Computed values

v2-sregTM gives ordered Zr0.5Ti0.5Te2 (#10) (-1% uniaxial strain along [001]) (remark: doubtful) a N(E) within ~0.2 eV of E_F of 0.332 states/eV per atom.

r²SCAN-L gives intermetallic Y3Rh2NiIn3 (#189) (remark: doubtful) a N(E) within ~0.2 eV of E_F of 0.578 states/eV per atom.

GGA-PBEsol gives Au2LiSb (gold lithium antimonide) (#123) a N(E) within ~0.2 eV of E_F of 0.354 states/eV per atom and an average v_F of 7.588 10⁵ m/s.

SCAN predicts that intermetallic NbNi (#51) has a N(E) within ~0.2 eV of E_F of 1.059 states/eV per atom and an average v_F of 3.009 10⁵ m/s.

DFT-LDA gives Cd2SnCuSe4 (Imm2) a N(E) within ~0.2 eV of E_F of 0.321 states/eV per atom.

GGA-PBEsol gives rammelsbergite (NiAs2) (Pnnm) (+2.25% biaxial strain in the (001) plane, other dimensions held) a N(E) within ~0.2 eV of E_F of 0.426 states/eV per atom, an E_strained − E_unstrained of 13.93 meV per atom and a mean biaxial stress (tension positive) of 6.101 GPa.

r²SCAN gives Mg2FeIr4Ge3 (magnesium iron iridium germanide) (#115) a N(E) within ~0.2 eV of E_F of 0.383 states/eV per atom, a degree of spin polarisation around E_F of -4.69 % and a largest atomic spin magnetic moment of 3.158 μ_B.

GGA-PBEsol predicts that intermetallic V8Au (#139) (+1% uniaxial strain along [001]) has a N(E) within ~0.2 eV of E_F of 0.993 states/eV per atom, an E_strained − E_unstrained of 0.788 meV per atom and a σ_uniaxial (tensile > 0) of 1.956 GPa.

r²SCAN gives intermetallic Rh6NiPt (#65) a N(E) within ~0.2 eV of E_F of 1.268 states/eV per atom, a degree of spin polarisation around E_F of -4.13 % and a largest atomic spin magnetic moment of 1.001 μ_B.

HISS predicts that intermetallic Au8Ag (#139) (+1% uniaxial strain along [110], other dimensions held) (remark: doubtful) has a N(E) within ~0.2 eV of E_F of 0.225 states/eV per atom.

WC gives intermetallic IrCo3 (#221) (remark: doubtful) a N(E) within ~0.2 eV of E_F of 1.560 states/eV per atom and a degree of spin polarisation around E_F of -28.79 %.

GGA-PBEsol predicts that KLiAuAs (potassium lithium gold arsenide) (#160) (on the lattice of KLiTlAs) has a N(E) within ~0.2 eV of E_F of 0.163 states/eV per atom and an average v_F of 5.045 10⁵ m/s.

WC gives intermetallic CoCu (#156) (at 2 GPa) a N(E) within ~0.2 eV of E_F of 0.627 states/eV per atom, an average v_F of 4.156 10⁵ m/s, a degree of spin polarisation around E_F of -46.56 % and a largest atomic spin magnetic moment of 1.584 μ_B.

DFT-LDA predicts that intermetallic Hf3Au5 (#123) (on the lattice of Ti3Au5) has a N(E) within ~0.2 eV of E_F of 0.511 states/eV per atom.

DFT-LDA gives A15 Nb3In a N(E) within ~0.2 eV of E_F of 1.619 states/eV per atom.

r²SCAN predicts that intermetallic WMo2Ni2 (#107) (-1.6% uniaxial strain along [001]) has a N(E) within ~0.2 eV of E_F of 0.307 states/eV per atom, an E_strained − E_unstrained of 4.531 meV per atom and a σ_uniaxial (tensile > 0) of -6.669 GPa.

HSEsol gives Ni5In3 (Cmmm) (-1.6% biaxial strain in the (010) plane) (remark: doubtful: the k-mesh, or the interpolation on it, may be too coarse) a N(E) within ~0.2 eV of E_F of 0.407 states/eV per atom.

MS2 predicts that NaCl-type yttrium monoantimonide has a N(E) within ~0.2 eV of E_F of 0.136 states/eV per atom.

GGA-PBEsol predicts that CdSnBi2 (Fm-3m) (at 6 GPa) has a N(E) within ~0.2 eV of E_F of 0.556 states/eV per atom and an average v_F of 9.163 10⁵ m/s.

r²SCAN predicts that intermetallic Nb2NiBi (#11) has a N(E) within ~0.2 eV of E_F of 0.806 states/eV per atom.

r²SCAN predicts that CoPtNi2Si4 (cobalt platinum nickel silicide) (#6) (-1% uniaxial strain along [100]) has a N(E) within ~0.2 eV of E_F of 0.259 states/eV per atom and a σ_uniaxial (tensile > 0) of -2.453 GPa.

GGA-PBEsol predicts that intermetallic RhCo5 (#189) has a N(E) within ~0.2 eV of E_F of 0.992 states/eV per atom, a degree of spin polarisation around E_F of -34.65 %, a Hill-averaged shear modulus G_H of 113.3 GPa, a Young's modulus (Voigt–Reuss–Hill average) of 293.9 GPa, a C11 of 396.3 GPa and a C12 of 190.2 GPa.

OFR2 predicts that MnP-type nickel monogermanide (+1.5% shear strain between [010] and [100]) has a N(E) within ~0.2 eV of E_F of 0.319 states/eV per atom.

HSE gives intermetallic LaYNi4Ga2 (#187) (+1.2% biaxial strain in the (0001) plane) a N(E) within ~0.2 eV of E_F of 0.466 states/eV per atom, an E_strained − E_unstrained of 3.438 meV per atom and a mean biaxial stress (tension positive) of 2.572 GPa.

N12 gives europium trifluoride (#176) a N(E) within ~0.2 eV of E_F of 1.926 states/eV per atom, a degree of spin polarisation around E_F of 100 % and a largest atomic spin magnetic moment of 5.958 μ_B.

GGA-PBEsol predicts that a sheet of ZrTe2 has a N(E) within ~0.2 eV of E_F of 0.350 states/eV per atom and an average in-plane Young's modulus Y_2D of 44.77 N/m.

SCAN+rVV10 predicts that Sc2SiS (R-3m) has a N(E) within ~0.2 eV of E_F of 0.276 states/eV per atom and an average v_F of 4.825 10⁵ m/s.

PBEsol+SOC predicts that Zr2FeN (zirconium iron nitride) (#194) has a N(E) within ~0.2 eV of E_F of 0.474 states/eV per atom, a largest atomic spin magnetic moment of 1.189 μ_B and a magnitude of the largest atomic orbital magnetic moment of 0.022 μ_B.

r²SCAN gives HfBi (P213) a N(E) within ~0.2 eV of E_F of 0.435 states/eV per atom, a Hill-averaged shear modulus G_H of 43.09 GPa, a Young's modulus (Voigt–Reuss–Hill average) of 113.4 GPa, a C11 of 188.4 GPa, a C12 of 59.89 GPa and a C44 of 32.80 GPa.

WC gives Rh7Sn3 (C2/m) (+3% uniaxial strain along [010], other dimensions held) a N(E) within ~0.2 eV of E_F of 0.771 states/eV per atom.

BEEF-vdW predicts that MoNiAg2Al6 (Amm2) (at 9 GPa) has a N(E) within ~0.2 eV of E_F of 0.309 states/eV per atom.

GGA-PBEsol gives Co2PdSi2 (cobalt palladium silicide) (#127) a N(E) within ~0.2 eV of E_F of 0.544 states/eV per atom.